Simulation summary

r2SCAN+rVV10 predicts that PdCd (P4/mmm) has an energy to give off solid Cd of 0.76 eV per Cd atom. DFT-r2SCAN predicts that Y2NbO5 (P-1, #2) has a formation energy of -3.42 eV per atom. DFT-r2SCAN predicts that Mg6As (Pmmn, #59) has a net magnetic moment of 0.00 μB per atom. DFT-r2SCAN predicts that SrV3NSe4 (C2/m, #12) has a net magnetic moment of 0.00 μB per atom. DFT-r2SCAN gives Ga5Si (P2/m) a density of 5.35 g/cm³, an energy above competing phases of 45 meV/atom, a cohesive energy of 3.10 eV/atom and a states at Fermi level of 0.24 per eV per atom. DFT-r2SCAN predicts that Au6AlSi (P2/c) has a volume of 18.3 Å³ per atom. DFT-HSE06 gives BaCaRe2O6 (P4_2/nmc, #137) a formation energy of -2.11 eV per atom. DFT-r2SCAN gives Ba2PdMoTe4 (P2_1/m, #11) a formation energy of -1.11 eV per atom.